Computed values

α-cristobalite SiO2(101) with 4.9 single silanols per nm², band of the O-H stretch of hydrogen-bonded OH bonded to Si (one mode per cell) at the reacting site after the step O-H* + InMe3 → O-InMe2* + CH4, 1.6 nm² cell
functional: PBEsol
remark: the product may have lower forms
mean length of the bonds involved in the stretch: 1.000 Å

β-phase Si3N4 (0001) surface with areal densities of 6.0 OH/nm² and 6.0 NH/nm², band of the O-H stretch of hydrogen-bonded OH bonded to Si (9 modes per cell), cell area 1.5 nm²
functional: r2SCAN+rVV10
mean length of the bonds involved in the stretch: 0.971 Å
Cartesian harmonic force constant k coupling the two atoms along their bond: 44.1 eV/Å²
d(H···N): 2.00 Å

H/Si(100)-(2×1) at 1 ML coverage (one H on each dimerized Si), band of the symmetric B-Cl stretch of Cl bonded to B (mixed with the motion of the slab's own bonds; Si-B stretch of B bonded to two Cl and Si; one mode per cell) at the reacting site after the step Si-H* + BCl3 → Si-BCl2* + HCl, cell area 1.2 nm²
functional: PBEsol
remark: the product may have lower forms
mean length of the bonds involved in the stretch: 1.748 Å

otherwise H-covered 4H-SiC(11-20), band of the Si-H stretch of SiH3 bonded to C (the higher in wavenumber of 2 such; one mode per cell) at the reacting site after the step SiH4(g) → SiH3* + H* (at two bonded surface atoms (bare Si and bare C)), 1.1 nm² cell
functional: PBEsol
remark: the product may have lower forms
mean length of the bonds involved in the stretch: 1.489 Å

bare Ru(0001) surface, band of the symmetric Ru-F stretch of F bonded to three Ru (one mode per cell) at the reacting site before the step F* + BF2* → BF3 (earlier: BF3 dissociates at its bond to F), cell area 1.0 nm²
functional: r2SCAN+rVV10
mean length of the bonds involved in the stretch: 2.254 Å
Cartesian harmonic force constant k coupling the two atoms along their bond: 2.1 eV/Å²

AlN(0001) with a full mixed monolayer on the first-layer Al atoms (75% OH, 25% H2O), band of the O-H stretch of hydrogen-bonded OH bonded to Al (one mode per cell), cell area 1.0 nm²
functional: r2SCAN+rVV10
remark: the slab has an unscreened polarization field
mean length of the bonds involved in the stretch: 0.970 Å
d(H···O): 2.18 Å

hydroxylated α-Al2O3(0001), with 15.3 bridging OH per nm², band of the O-H stretch of weakly hydrogen-bonded OH bonded to two Al (the higher in wavenumber of 2 such; 2 modes per cell) at the reacting site after the step O-H* + MoOCl4 → O-MoOCl3* + HCl, 1.4 nm² cell
functional: rev-vdW-DF2
remark: the product may have lower forms
mean length of the bonds involved in the stretch: 0.977 Å

hydroxylated monoclinic HfO2(-111), with 2.3 terminal OH and 2.3 bridging OH per nm², band of the Hf-O stretch of OH bonded to Hf (mixed with the motion of the slab's own bonds; one mode per cell) at the reacting site before the step O-H* + ZnEt2 → O-ZnEt* + C2H6, 1.3 nm² cell
functional: r2SCAN+rVV10
mean length of the bonds involved in the stretch: 2.037 Å
Cartesian harmonic force constant k coupling the two atoms along their bond: 12.6 eV/Å²

hydroxylated hexagonal La2O3(0001), with 10.0 OH per nm², band of the O-H stretch of OH bonded to three La (8 modes per cell), 1.2 nm² cell
functional: PBEsol
remark: one of several forms of this termination
mean length of the bonds involved in the stretch: 0.974 Å

H/Ge(110) (H-capped everywhere but the reacting site), band of the symmetric C-H stretch of CH3 bonded to Si (one mode per cell) at the reacting site after the step SiH3CH3(g) → SiH2CH3* + H* (at two bonded surface atoms (bare Ge and bare Ge)), cell area 1.4 nm²
functional: PBEsol
remark: the product may have lower forms
mean length of the bonds involved in the stretch: 1.103 Å

a-Si2N2O surface model with a mixed termination of NH2 at 1.7/nm², OH at 3.4/nm² and NH at 3.4/nm², band of the antisymmetric N-H stretch of NH2 bonded to Si (2 modes per cell), cell area 1.2 nm²
functional: rev-vdW-DF2
remark: one small patch, and a learned potential made the glass
mean length of the bonds involved in the stretch: 1.020 Å

hydroxylated bixbyite In2O3(111) surface with 3.4 bridging OH/nm², band of the O-H stretch of OH bonded to two In (3 modes per cell), cell area 1.8 nm²
functional: r2SCAN+rVV10
mean length of the bonds involved in the stretch: 0.962 Å
Cartesian harmonic force constant k coupling the two atoms along their bond: 50.1 eV/Å²

clean Si0.75Ge0.25(001)-2×1, band of the antisymmetric Si-H stretch of SiH2 bonded to Si (one mode per cell) at the reacting site after the step Si2H6(g) → Si2H5* + H* (at the two atoms of one dimer (bare Si and bare Si)), cell area 2.4 nm²
functional: rev-vdW-DF2
remark: the product may have lower forms
mean length of the bonds involved in the stretch: 1.497 Å

GaN(10-10) passivated with one NH2 group on every outermost Ga and one H atom on every outermost N, band of the Ga-N stretch of NH2 bonded to Ga (mixed with the antisymmetric Ga-N stretch of NH bonded to three Ga; skeletal bend at NH bonded to three Ga; 6 modes per cell), cell area 1.0 nm²
functional: PBEsol
mean length of the bonds involved in the stretch: 1.894 Å